First-principles data

C10H10Cl2N2Pd [C2/c] was studied in r2SCAN+rVV10, where its nearest neighbours (H–C) equals 1.08 Å, its nearest neighbours (N–C) equals 1.34 Å, its nearest neighbours (N–Pd) equals 2.02 Å and its nearest neighbours (Pd–Cl) equals 2.31 Å.
Ni4MgSi2 [No. 140] was studied in r²SCAN, where its nearest neighbours (Ni–Si) equals 2.30 Å and its nearest neighbours (Mg–Ni) equals 2.71 Å.
Within r²SCAN, Pt2Ca2Si [No. 43] is found to have a nearest neighbours (Pt–Si) of 2.42 Å and a nearest neighbours (Ca–Pt) of 2.99 Å.
Within r²SCAN, InZn3Au4Ba2 [No. 115] is found to have a nearest neighbours (Au–Zn) of 2.62 Å, a nearest neighbours (Au–In) of 2.76 Å and a nearest neighbours (Ba–Au) of 3.43 Å.
Within r²SCAN, ZnY6Ge2S14 [No. 143] is found to have a nearest neighbours (Ge–S) of 2.19 Å, a nearest neighbours (Zn–S) of 2.46 Å and a nearest neighbours (Y–S) of 2.70 Å.
Within r²SCAN, Nb3Li2Cl9 [No. 12] is found to have a nearest neighbours (Li–Cl) of 2.35 Å and a nearest neighbours (Nb–Cl) of 2.44 Å.
Within r²SCAN, Cu2Ir2La3Ge4 [No. 71] is found to have a nearest neighbours (Cu–Ge) of 2.39 Å, a nearest neighbours (Ir–Ge) of 2.51 Å, a nearest neighbours (La–Cu) of 3.21 Å and a nearest neighbours (La–Ge) of 3.22 Å.
Cr2MnGeSe6 [No. 146] was studied in r²SCAN, where its nearest neighbours (Cr–Se) equals 2.52 Å, its nearest neighbours (Ge–Se) equals 2.55 Å and its nearest neighbours (Mn–Se) equals 2.58 Å.